First-principles data

1. acetone adsorbed on bare Ru(0001), coverage 0.99 per nm², intact: r2SCAN+rVV10 min. d(O–Ru), adsorbate O to surface Ru 2.13 Å, min. d(C–Ru), adsorbate C to surface Ru 2.12 Å, largest Δr(C–O) upon adsorption 0.190 Å, largest Δr(C–H) upon adsorption 0.013 Å
2. amorphous SiO2 with 4.1 OH per nm², reaction [C2H3O2]* + Ru(dmpd)2 → dmpd* + [C2H3O2]Ru(dmpd) (Ru(dmpd)2 = bis(2,4-dimethylpentadienyl)ruthenium) at a full inhibitor layer of acetic acid (bound by AcOH + OH* → C2H3O2* + H2O; 3.4 per nm²), less one molecule per cell,, 1.45 nm² cell: optB88-vdW//r2SCAN+rVV10 (remark: not checked against measurements; one patch of a glass that a learned potential made; the slab has a lower form) reaction energy from the separated reactants to the separated products 1.39 eV
3. the gas-phase reaction CoBr2 → CoBr + Br: PBE0-D3(BJ) Co-Br bond length to the leaving ligand in the reactant 2.216 Å, overall Wiberg-Mayer bond order between the leaving ligand and the rest of the complex 0.74, relaxed force constant of the bond that breaks 219 N/m, atoms-in-molecules (AIM) charge on the leaving ligand in the reactant -0.51 e, D_e (frozen fragment geometries) 377 kJ mol⁻¹
4. gas-phase dissociative ionization e⁻ + GaH2Et → GaHEt⁺ + H + 2 e⁻: r2SCAN-D4//ωB97X-D3(BJ) (remark: not checked against measurements) thermochemical threshold at 0 K 9.73 eV
5. gaseous COF2⁺, doublet, cation of: carbonyl fluoride: ωB97X-D3(BJ) vibrational wavenumber in the harmonic approximation (mode 1 out of 6, lowest first) 471 cm^-1, vibrational wavenumber in the harmonic approximation (mode 2 out of 6, lowest first) 562 cm^-1, vibrational wavenumber in the harmonic approximation (mode 3 out of 6, lowest first) 768 cm^-1, vibrational wavenumber in the harmonic approximation (mode 4 out of 6, lowest first) 1050 cm^-1, vibrational wavenumber in the harmonic approximation (mode 5 out of 6, lowest first) 1612 cm^-1, vibrational wavenumber in the harmonic approximation (mode 6 out of 6, lowest first) 1638 cm^-1
6. the reaction AlClI2* → AlClI* + I* on Al-terminated γ-TiAl(110): harmonic transition-state theory on RPBE//rev-vdW-DF2 (remark: no saddle was found on the path) log10(k_f/s⁻¹) at 200 °C 12.6, log10(k_f/s⁻¹) at 300 °C 12.8, log10(k_f/s⁻¹) at 400 °C 12.9, log10(k_rev/s⁻¹) at 300 °C, per site at unit coverages 11.8, base-10 logarithm of the reactive sticking coefficient at 300 °C 0.0
7. fourth transition state in the aqueous cleavage of the Si-N bond of Si(NH2)2F-NHSiH3 (a cluster model of silicon nitride) by HF, 4 further explicit waters, etchant at 1 mol/L, associative path; at this point: H transfer: B3LYP-D4/C-PCM distance between the central Si and the leaving N 1.910 Å, absolute value of the imaginary frequency 681 cm^-1
8. low-density a-InGaZnO4 (ρ = 5.53 g/cm³), O atom (neighbours Zn at 1.93 Å (which has 4 O), Zn at 1.97 Å (4 O), Zn at 2.00 Å (4 O), Zn at 2.01 Å (5 O); 3.9 Å from the defect) at an O vacancy holding one H (charge -1; as H on metal; the missing O was bonded to 1 In, 2 Ga and 1 Zn; nearest metals Ga at 1.8 Å, In at 2.5 Å, Ga at 2.5 Å, Zn at 2.7 Å and Zn at 2.9 Å): r2SCAN (remark: not checked against measurements; a learned potential made the glass; it may ionize in a larger cell; metals trap two of the electrons, and in HSE06 such forms are almost never as stable as charge +1; includes a lasting rearrangement of the glass; without the cell's charged background, about 0.2 eV higher per unit of positive charge; with the core hole its sign may differ) initial-state O 1s core-level shift (CLS) from the mean O binding energy in the defect-free film -0.42 eV, initial-state ΔBE(O 1s) vs. the same atom without the defect -0.81 eV